Computed values

According to DFT-r2SCAN, the (01-15) surface of MgAl2SiO6 (R3) has a surface energy γ of 1.80 J m-2.
At the r2SCAN+rVV10 level, the (110) face of Zn₉Ga₄Te₁₁ (zinc gallium telluride) (Pm) shows a surface energy γ of 0.46 J m-2.
At the DFT-r2SCAN level, Ag₂ZnTiSe₄ (silver zinc titanium selenide) (I4̄2m) shows a formation energy from the elements of -0.67 eV atom⁻¹.
According to DFT-r2SCAN, the (011) face of Bi₈Zr₃Ti₅O₂₈ (bismuth zirconium titanium oxide) (P1) has a surface energy γ of 0.90 J m-2.
According to DFT-HSE06, Y₂HfO₅ (yttrium hafnium oxide) (Cmcm) has a phonon thermal conductivity in the direction of highest conductivity at 300 K from HSE06 Boltzmann transport calculations of 12.78 W/m-K.
At the r2SCAN+rVV10 level, Ca2PtInGaAs3 (P3m1) shows a formation energy from the elements of -0.79 eV atom⁻¹.
According to Boltzmann equation in PET-MAD, on a structure that the potential relaxed and DFT didn't, CsCdSb (cesium cadmium antimonide) (P2₁3) (temperature: 300) has an isotropic average of the lattice thermal conductivity κl at 300 K from MLP-based BTE calculations of 1.15 W/m-K, a lattice thermal conductivity (LTC) along the highest-LTC direction, MLFF-based BTE, 300 K of 1.15 W/m-K, a phonon thermal conductivity κph in the direction where it is lowest, from the Boltzmann equation with an ML potential at 300 K of 1.15 W/m-K, a κph anisotropy ratio (max/min, 300 K, MLFF + BTE) of 1.00, a Tr(κL)/3 of the isotope-pure crystal at 300 K from the phonon Boltzmann equation with an ML interatomic potential of 1.16 W/m-K and a mean frequency-normalised phonon linewidth at 300 K from MLIP-based Boltzmann transport of 1.90 %.
According to r2SCANh, Zn₃HfTi₂N₆ (zinc hafnium titanium nitride) (P31m) has a calculated bandgap of 2.40 eV.
At the DFT-HSE06 level, Os2PoTe3 (R-3) shows a calculated bandgap of 0.35 eV.
At the DFT-PBEsol level, Zn(OH)₂·H₂O (P1) shows an average volume per atom of 9.3 Å3/atom.
According to r2SCAN+rVV10, Ba₂ZnTeO₆ (R3̄m) has a calculated Kane energy EP of the lowest direct interband transition of 0.00 eV.
At the G0W0 from PBEsol level, intermetallic FeCo₆Ni₃ (P4/mmm) (start: PBEsol) shows a PBEsol+G0W0 quasiparticle lifetime of electrons 2 eV above the Fermi level of 2.9 fs, an inelastic mean free path λ for electrons at 2 eV from one-shot GW with a PBEsol starting point of 1.9 nm, a hole lifetime at 2 eV (G0W0 on PBEsol) of 2.0 fs, a hole inelastic mean free path at 2 eV (G0W0 on top of PBEsol) of 0.4 nm, an inelastic mean free path λ for electrons at 5 eV from one-shot GW with a PBEsol starting point of 1.4 nm and a majority/minority spin ratio of the hot-electron mean free path at 2 eV from one-shot GW on top of PBEsol of 12.2.
According to DFT-r2SCAN, the (201) face of intermetallic Ag₅InSn (C2/c) has a surface energy γ of 0.80 J m-2.
At the r2SCAN+rVV10 level, Be₉Sb₂SiTe₈ (P4̄m2) shows a formation energy from the elements of -0.36 eV atom⁻¹.
At the DFT-HSE06 level, MgIn₂S₄ (magnesium indium sulfide) (Fd3̄m) shows a total magnetic moment per atom of 0.00 Bohr magnetons per atom.
At the DFT-r2SCAN level, Lu₂UO₆ (lutetium uranium oxide) (C2/c) shows an average volume per atom of 12.2 Å3/atom.
At the r2SCANh level, Zn2SnS4 (I-4) shows a formation energy from the elements of -0.76 eV atom⁻¹.
At the phonons alone in r2SCAN, at 300 K level, intermetallic Li₂PtAg₂ (R3̄m) shows a mean free path of conduction electrons at 300 K with the r2SCAN meta-GGA of 26.9 nm.
According to HSE06 with spin-orbit coupling where it matters, at 300 K, KBC5 (P-6m2) (carriers: electrons) has a HSE06 electron DOS mass of 1.06 m0.
According to r2SCAN+rVV10, In₆HfS₈ (indium hafnium sulfide) (Fm3̄m) has a smallest principal value of ħω_p of 3.94 eV, an intermediate-to-maximum principal plasma frequency ratio of 1, a solar absorptance of a flat surface of 52 %, a luminous transmittance in daylight (10 nm film) of 52 %, a negative of the ratio of the real to the imaginary part of the permittivity at 633 nm of 0.00 and a reflectance R at λ = 633 nm of 31 %.
According to DFT-r2SCAN, TaCuSi (tantalum copper silicide) (I4/mmm) has a bulk modulus B of 208 GPa.
According to DFT-r2SCAN, YBeC5 (Amm2) has a calculated density of 3.67 g/cc, a decomposition energy ΔEd (compound minus competing phases) of 259 meV atom⁻¹, a cohesive energy of the solid of 6.55 eV atom⁻¹ and a D(EF) of 0.16 per eV per atom.
At the r2SCAN+rVV10 level, Ni3Te4 (R-3m) shows a total magnetic moment per atom of 0.00 Bohr magnetons per atom.
According to DFT-PBEsol, the (101̄7) face of intermetallic RuRh₃ (R3̄m) has a surface energy γ of 2.77 J m-2.
At the HSE06, with r2SCAN's spin-orbit correction level, baddeleyite-type HfO₂ (wavelength: 213, thickness: 1200, diameter: 40, bias: 3, gap: HSE06, bands: hse06) shows a calculated photodiode band gap of 5.68 eV.
At the r2SCAN+rVV10 level, Sb2O3Cl3 (R32) shows an average volume per atom of 18.8 Å3/atom.
At the DFT-r2SCAN level, intermetallic TiNb₃V₇Mo (Cm) shows a defect-free London length λL calculated with r2SCAN, including the spin-orbit correction if any of 90 nm, a clean-limit coherence length (r2SCAN, with any SOC correction) of 313 nm, a λ⟨ω²⟩ (r2SCAN, with any SOC correction) of 236 meV², an Allen-Dynes logarithmic average frequency ωln (r2SCAN, any SOC correction included) of 19.4 meV and a thermodynamic critical field Hc at 0 K of 9 mT.
According to DFT-HSE06, La₃AgIn₂Se₈ (lanthanum silver indium selenide) (Cmc2₁) has a calculated bandgap of 1.64 eV.
According to DFT-r2SCAN, intermetallic ScW₃Re (R3m) has a formation energy from the elements of -0.01 eV atom⁻¹.
At the DFT-r2SCAN level, Pb₃Lu₂O₆ (lead lutetium oxide) (R3̄c) shows a total magnetic moment per atom of 0.00 Bohr magnetons per atom.
At the DFT-r2SCAN level, Fe₅Al₂Si₆ (iron aluminum silicide) (I4̄) shows an average volume per atom of 12.0 Å3/atom.
According to DFT-HSE06, Tl₂BaSnTe₄ (thallium barium tin telluride) (I4̄2m) has a calculated bandgap of 0.84 eV.